{"formula": "electron-impact cracking of SnH3(SiH3) gas to SnH2(SiH3)⁺ + H + 2e⁻", "xc": "r2SCAN-D4//ωB97X-D3(BJ)", "remark": "not checked against measurements", "thermodynamic energy threshold E_thr at 0 K [eV]": 10.34}
{"formula": "gas-phase dissociative ionization e⁻ + Ta(NtBu)Br3 → Ta(NtBu)Br2 + Br⁺ + 2 e⁻", "xc": "r2SCAN-D4//ωB97X-D3(BJ)", "remark": "not checked against measurements", "thermodynamic energy threshold E_thr at 0 K [eV]": 16.13}
{"formula": "the gas-phase dissociative electron attachment e⁻ + HN3 → N2 + NH⁻", "case": "parent molecule: hydrazoic acid", "xc": "PBE0-D3(BJ)//ωB97X-D3(BJ)", "remark": "not checked against measurements", "thermodynamic energy threshold E_thr at 0 K [eV]": 0.77}
{"formula": "the gas-phase ion-pair formation e⁻ + SnMe3(CH2SiMe3) → SnMe3⁻ + CH2SiMe3⁺ (rearranged) + e⁻", "xc": "r2SCAN-D4//ωB97X-D3(BJ)", "remark": "not checked against measurements", "thermodynamic energy threshold E_thr at 0 K [eV]": 7.78}
{"formula": "electron-impact cracking of ReO3F gas to ReO2F⁺ + O + 2e⁻", "xc": "ωB97M-V//ωB97X-D3(BJ)", "remark": "not checked against measurements", "thermodynamic energy threshold E_thr at 0 K [eV]": 15.95}
{"formula": "gas-phase dissociative electron attachment e⁻ + AsMe2(NHMe) → AsMe(NHMe) + CH3⁻", "xc": "r2SCAN-D4//ωB97X-D3(BJ)", "remark": "not checked against measurements", "thermodynamic energy threshold E_thr at 0 K [eV]": 2.48}
{"formula": "the gas-phase dissociative electron attachment e⁻ + Al(OEt) → Al + OEt⁻", "xc": "B2GP-PLYP-D3(BJ)//ωB97X-D3(BJ)", "remark": "not checked against measurements", "thermodynamic energy threshold E_thr at 0 K [eV]": 3.43}
{"formula": "gas-phase dissociative ionization e⁻ + SnF4(PMe3) → SnF3(PMe3) + F⁺ + 2 e⁻", "xc": "r2SCAN-D4//ωB97X-D3(BJ)", "remark": "not checked against measurements", "thermodynamic energy threshold E_thr at 0 K [eV]": 22.39}
{"formula": "the gas-phase dissociative electron attachment e⁻ + EtCOMe → CH3CH2C(O)CH2⁻ + H", "case": "parent molecule: 2-butanone", "xc": "r2SCAN-D4//ωB97X-D3(BJ)", "remark": "not checked against measurements", "thermodynamic energy threshold E_thr at 0 K [eV]": 2.26}
{"formula": "the gas-phase ion-pair formation e⁻ + GeHCl2 → GeCl2⁺ + H⁻ + e⁻", "xc": "ωB97M-V//ωB97X-D3(BJ)", "remark": "not checked against measurements", "thermodynamic energy threshold E_thr at 0 K [eV]": 10.60}
{"formula": "S⁺ fragment ion production via e⁻ + WSCl → WCl + S⁺ + 2e⁻ in the gas phase", "xc": "ωB97M-V//ωB97X-D3(BJ)", "remark": "not checked against measurements", "thermodynamic energy threshold E_thr at 0 K [eV]": 15.84}
{"formula": "gas-phase dissociative ionization e⁻ + InMe2(OSiMe3) → InMe2⁺ + OSiMe3 + 2 e⁻", "xc": "r2SCAN-D4//ωB97X-D3(BJ)", "remark": "not checked against measurements", "thermodynamic energy threshold E_thr at 0 K [eV]": 9.88}
{"formula": "gas-phase dissociative ionization e⁻ + MoOCl(OEt) → MoCl(OEt)⁺ + O + 2 e⁻", "xc": "ωB97M-V//ωB97X-D3(BJ)", "remark": "not checked against measurements", "thermodynamic energy threshold E_thr at 0 K [eV]": 13.96}
{"formula": "gas-phase dissociative ionization e⁻ + HfCl(OMe)3 → Hf(OMe)3⁺ + Cl + 2 e⁻", "xc": "ωB97M-V//ωB97X-D3(BJ)", "remark": "not checked against measurements", "thermodynamic energy threshold E_thr at 0 K [eV]": 11.38}
{"formula": "gas-phase ion-pair formation e⁻ + TeMe(vinyl) → TeMe⁻ + C2H3⁺ + e⁻", "xc": "PBE0-D3(BJ)//ωB97X-D3(BJ)", "remark": "not checked against measurements", "thermodynamic energy threshold E_thr at 0 K [eV]": 9.71}
{"formula": "the gas-phase dissociative electron attachment e⁻ + TeHMe → TeH⁻ + CH3", "xc": "ωB97M-V//ωB97X-D3(BJ)", "remark": "not checked against measurements", "thermodynamic energy threshold E_thr at 0 K [eV]": 0.21}
{"formula": "gas-phase dissociative ionization e⁻ + B(O)Me → BMe + O⁺ + 2 e⁻", "xc": "r2SCAN-D4//ωB97X-D3(BJ)", "remark": "not checked against measurements", "thermodynamic energy threshold E_thr at 0 K [eV]": 23.14}
{"formula": "gas-phase dissociative ionization e⁻ + NMe2Pr → nPr + NMe2⁺ + 2 e⁻", "case": "parent molecule: N,N-dimethylpropylamine", "xc": "ωB97M-V//ωB97X-D3(BJ)", "remark": "a ground state's spin is unsure; the ion is taken intact, though it has a lower isomer", "thermodynamic energy threshold E_thr at 0 K [eV]": 12.09}
{"formula": "the gas-phase dissociative electron attachment e⁻ + AgCl(CNMe) → AgCl⁻ + CNMe", "case": "CNMe: methyl isocyanide", "xc": "B2GP-PLYP-D3(BJ)//ωB97X-D3(BJ)", "remark": "not checked against measurements", "thermodynamic energy threshold E_thr at 0 K [eV]": 0.22}
{"formula": "the gas-phase dissociative ionization e⁻ + WFCl3 → WFCl2 + Cl⁺ + 2 e⁻", "xc": "CCSD(T)//ωB97X-D3(BJ)", "remark": "not checked against measurements", "thermodynamic energy threshold E_thr at 0 K [eV]": 16.60}
{"formula": "gas-phase dissociative ionization e⁻ + SiMe3(NC4H8) → SiMe3 + NC4H8⁺ (rearranged) + 2 e⁻", "case": "ligand: pyrrolidino", "xc": "B2GP-PLYP-D3(BJ)//ωB97X-D3(BJ)", "remark": "not checked against measurements", "thermodynamic energy threshold E_thr at 0 K [eV]": 9.23}
{"formula": "gas-phase ion-pair formation e⁻ + BMe(OiPr) → BMe⁺ + OiPr⁻ + e⁻", "xc": "ωB97M-V//ωB97X-D3(BJ)", "remark": "not checked against measurements", "thermodynamic energy threshold E_thr at 0 K [eV]": 11.69}
{"formula": "gas-phase dissociative ionization e⁻ + GaMeCl → GaMe⁺ + Cl + 2 e⁻", "xc": "CCSD(T)//ωB97X-D3(BJ)", "remark": "not checked against measurements", "thermodynamic energy threshold E_thr at 0 K [eV]": 10.74}
{"formula": "electron-impact cracking of WO2I2 gas to WO2I⁺ + I + 2e⁻", "xc": "B2GP-PLYP-D3(BJ)//ωB97X-D3(BJ)", "remark": "not checked against measurements", "thermodynamic energy threshold E_thr at 0 K [eV]": 12.36}
{"formula": "gas-phase dissociative ionization e⁻ + Ru(dmbd) → Ru + dmbd⁺ + 2 e⁻", "case": "dmbd: 2,3-dimethylbutadiene", "xc": "r2SCAN-D4//ωB97X-D3(BJ)", "remark": "not checked against measurements; an atom's spin-orbit lowering may be too small", "thermodynamic energy threshold E_thr at 0 K [eV]": 10.70}
{"formula": "gas-phase DEA reaction CuHF + e⁻ → CuF⁻ + H", "xc": "ωB97M-V//ωB97X-D3(BJ)", "remark": "not checked against measurements", "thermodynamic energy threshold E_thr at 0 K [eV]": 0.70}
{"formula": "B(NH2)2 + Cl⁻ channel of DEA to gaseous BCl(NH2)2", "xc": "ωB97M-V//ωB97X-D3(BJ)", "remark": "not checked against measurements", "thermodynamic energy threshold E_thr at 0 K [eV]": 1.81}
{"formula": "the gas-phase dissociative ionization e⁻ + BCl3(thf) → BCl2(thf)⁺ + Cl + 2 e⁻", "case": "thf: tetrahydrofuran", "xc": "r2SCAN-D4//ωB97X-D3(BJ)", "remark": "not checked against measurements", "thermodynamic energy threshold E_thr at 0 K [eV]": 9.80}
{"formula": "gas-phase dissociative ionization e⁻ + VCp → V + Cp⁺ + 2 e⁻", "xc": "r2SCAN-D4//ωB97X-D3(BJ)", "remark": "not checked against measurements; a ground state's spin is unsure", "thermodynamic energy threshold E_thr at 0 K [eV]": 12.20}
{"formula": "the gas-phase dissociative electron attachment e⁻ + CF3NO → CF3 + NO⁻", "case": "parent molecule: trifluoronitrosomethane", "xc": "r2SCAN-D4//ωB97X-D3(BJ)", "remark": "not checked against measurements", "thermodynamic energy threshold E_thr at 0 K [eV]": 1.19}
{"formula": "gas-phase dissociative ionization e⁻ + ZnMe(NCO) → ZnMe⁺ + NCO + 2 e⁻", "xc": "CCSD(T)//ωB97X-D3(BJ)", "remark": "not checked against measurements", "thermodynamic energy threshold E_thr at 0 K [eV]": 12.01}
{"formula": "IrBr(CO)⁻ formation through loss of neutral CO in DEA to gaseous IrBr(CO)2", "xc": "B2GP-PLYP-D3(BJ)//ωB97X-D3(BJ)", "remark": "not checked against measurements", "thermodynamic energy threshold E_thr at 0 K [eV]": -0.68}